RbBS3 (P21/c), Cs_{Rb}, 1 in 8; SevenNet-0 (machine-learned potential); substitutional energy -0.1 eV